Relaxed structures from a DFT study of an adatom of Si on free-standing monolayer MoSi2N4

They can include metastable forms and reference structures, such as a clean host or a free molecule. Learned potentials proposed many of the starting structures, and made any amorphous part.

A slab (Mo36N144Si73, charge -2, net moment 2 μB), relaxed in rev-vdW-DF2:
253
Lattice="17.4158 0 0 -8.7079 15.0825 0 0 0 23" pbc="T T F"
N 1.457 0.835 6.41
N 4.355 0.837 6.431
N 7.257 0.838 6.433
N 10.159 0.838 6.433
N 13.061 0.837 6.431
N 15.959 0.835 6.41
N 0 3.358 6.41
N 2.902 3.352 6.433
N 5.805 3.352 6.434
N 8.708 3.352 6.434
N 11.611 3.352 6.434
N 14.513 3.352 6.433
N -1.451 5.867 6.431
N 1.451 5.867 6.431
N 4.354 5.865 6.434
N 7.256 5.865 6.433
N 10.159 5.865 6.433
N 13.062 5.865 6.434
N -2.903 8.379 6.433
N 0 8.38 6.432
N 2.903 8.379 6.433
N 5.805 8.379 6.434
N 8.708 8.379 6.433
N 11.61 8.379 6.434
N -4.354 10.893 6.433
N -1.451 10.893 6.432
N 1.451 10.893 6.432
N 4.354 10.893 6.433
N 7.257 10.894 6.434
N 10.159 10.894 6.434
N -5.804 13.406 6.431
N -2.902 13.406 6.432
N 0 13.407 6.432
N 2.902 13.406 6.432
N 5.804 13.406 6.431
N 8.708 13.407 6.433
Si 0 1.676 6.914
Si 5.803 1.675 6.949
Si 8.708 1.675 6.948
Si 11.613 1.675 6.949
Si 7.255 4.189 6.948
Si 10.161 4.189 6.948
Si -2.9 6.702 6.949
Si 0 6.702 6.949
Si 2.9 6.702 6.949
Si 5.804 6.703 6.948
Si 8.708 6.703 6.948
Si 11.612 6.703 6.948
Si -4.353 9.218 6.948
Si -1.451 9.217 6.947
Si 1.451 9.217 6.947
Si 4.353 9.218 6.948
Si 7.256 9.219 6.948
Si 10.159 9.219 6.948
Si -5.806 11.734 6.949
Si -2.903 11.732 6.947
Si 0 11.731 6.947
Si 2.903 11.732 6.947
Si 5.806 11.734 6.949
Si -4.355 14.246 6.949
Si -1.452 14.245 6.947
Si 1.452 14.245 6.947
Si 4.355 14.246 6.949
Si 2.9 1.674 6.951
Si 14.516 1.674 6.951
Si -1.448 4.188 6.951
Si 1.448 4.188 6.951
Si 4.35 4.188 6.952
Si 13.065 4.188 6.952
Si 8.708 11.735 6.952
Si -7.257 14.248 6.951
Si 7.257 14.248 6.951
N 0 1.676 8.638
N 2.9 1.671 8.684
N 5.803 1.675 8.686
N 8.708 1.675 8.685
N 11.613 1.675 8.686
N 14.515 1.671 8.684
N -1.446 4.19 8.684
N 1.446 4.19 8.684
N 4.351 4.188 8.688
N 7.256 4.189 8.686
N 10.16 4.189 8.686
N 13.065 4.188 8.688
N -2.901 6.702 8.686
N 0 6.704 8.686
N 2.901 6.702 8.686
N 5.804 6.703 8.686
N 8.708 6.703 8.685
N 11.612 6.703 8.686
N -4.353 9.218 8.685
N -1.451 9.218 8.685
N 1.451 9.218 8.685
N 4.353 9.218 8.685
N 7.257 9.218 8.686
N 10.159 9.218 8.686
N -5.805 11.733 8.686
N -2.902 11.731 8.685
N 0 11.731 8.685
N 2.902 11.731 8.685
N 5.806 11.733 8.686
N 8.708 11.734 8.688
N -7.254 14.249 8.684
N -4.353 14.244 8.686
N -1.451 14.244 8.685
N 1.451 14.244 8.685
N 4.353 14.244 8.686
N 7.254 14.249 8.684
Mo 0 0.033 9.923
Mo 2.9 0.002 9.936
Mo 5.804 0 9.932
Mo 8.708 -0.001 9.932
Mo 11.612 0 9.932
Mo 14.516 0.002 9.936
Mo -1.423 2.497 9.923
Mo 1.423 2.497 9.924
Mo 4.347 2.511 9.935
Mo 7.255 2.512 9.931
Mo 10.161 2.512 9.931
Mo 13.068 2.511 9.935
Mo -2.897 5.023 9.935
Mo 0 5.024 9.936
Mo 2.897 5.023 9.935
Mo 5.802 5.026 9.933
Mo 8.708 5.027 9.932
Mo 11.614 5.026 9.933
Mo -4.352 7.541 9.931
Mo -1.45 7.54 9.932
Mo 1.45 7.54 9.932
Mo 4.352 7.541 9.931
Mo 7.256 7.542 9.932
Mo 10.16 7.542 9.932
Mo -5.805 10.057 9.931
Mo -2.902 10.055 9.932
Mo 0 10.055 9.932
Mo 2.902 10.055 9.932
Mo 5.805 10.057 9.931
Mo 8.708 10.059 9.933
Mo -7.258 12.576 9.935
Mo -4.354 12.57 9.932
Mo -1.451 12.569 9.932
Mo 1.451 12.569 9.932
Mo 4.354 12.57 9.932
Mo 7.258 12.576 9.935
N 0 1.676 11.097
N 2.885 1.67 11.187
N 5.806 1.676 11.177
N 8.708 1.675 11.177
N 11.61 1.676 11.177
N 14.531 1.67 11.187
N -1.438 4.177 11.187
N 1.438 4.177 11.187
N 4.35 4.187 11.179
N 7.256 4.189 11.177
N 10.16 4.189 11.177
N 13.066 4.187 11.179
N -2.902 6.704 11.177
N 0 6.705 11.178
N 2.902 6.704 11.177
N 5.804 6.703 11.177
N 8.708 6.703 11.177
N 11.612 6.703 11.177
N -4.353 9.217 11.177
N -1.451 9.218 11.178
N 1.451 9.218 11.178
N 4.353 9.217 11.177
N 7.256 9.218 11.177
N 10.16 9.218 11.177
N -5.805 11.731 11.177
N -2.902 11.731 11.178
N 0 11.731 11.178
N 2.902 11.731 11.178
N 5.805 11.731 11.177
N 8.708 11.736 11.179
N -4.352 14.244 11.178
N -1.451 14.244 11.178
N 1.451 14.244 11.178
N 4.352 14.244 11.178
N -7.26 14.263 11.187
N 7.26 14.263 11.187
Si 2.851 1.667 12.936
Si 5.792 1.673 12.92
Si 8.708 1.674 12.92
Si 11.624 1.673 12.92
Si 14.565 1.667 12.936
Si -1.418 4.149 12.936
Si 1.418 4.149 12.936
Si 4.337 4.18 12.924
Si 7.252 4.187 12.919
Si 10.164 4.187 12.919
Si 13.078 4.18 12.924
Si -2.894 6.693 12.92
Si 0 6.689 12.925
Si 2.894 6.693 12.92
Si 5.8 6.701 12.919
Si 8.708 6.703 12.919
Si 11.616 6.701 12.919
Si -4.353 9.218 12.92
Si -1.451 9.213 12.921
Si 1.451 9.213 12.921
Si 4.353 9.218 12.92
Si 7.256 9.223 12.919
Si 10.159 9.223 12.919
Si -5.81 11.744 12.92
Si -2.906 11.734 12.921
Si 0 11.731 12.921
Si 2.906 11.734 12.921
Si 5.81 11.744 12.92
Si 8.708 11.75 12.924
Si -1.455 14.246 12.921
Si 1.455 14.246 12.921
Si -7.275 14.294 12.936
Si -4.367 14.252 12.925
Si 4.367 14.252 12.925
Si 7.275 14.294 12.936
N 4.348 0.842 13.418
N 7.255 0.839 13.425
N 10.161 0.839 13.425
N 13.068 0.842 13.418
N 2.896 3.348 13.43
N 14.519 3.348 13.43
N 5.802 3.352 13.424
N 8.708 3.352 13.424
N 11.614 3.352 13.424
N -1.452 5.858 13.418
N 1.452 5.858 13.418
N 4.352 5.863 13.424
N 7.256 5.865 13.424
N 10.16 5.865 13.424
N 13.063 5.863 13.424
N -2.903 8.377 13.425
N 0 8.377 13.426
N 2.903 8.377 13.425
N 5.806 8.379 13.424
N 8.708 8.38 13.424
N 11.61 8.379 13.424
N -4.356 10.894 13.425
N -1.452 10.893 13.426
N 1.452 10.893 13.426
N 4.356 10.894 13.425
N 7.258 10.896 13.424
N 10.158 10.896 13.424
N -5.812 13.41 13.418
N -2.905 13.408 13.426
N 0 13.408 13.426
N 2.905 13.408 13.426
N 5.812 13.41 13.418
N 8.708 13.414 13.43
N 1.46 0.833 13.518
N 15.956 0.833 13.518
N 0 3.361 13.518
Si 0 1.676 14.249
Si 0 1.676 16.59
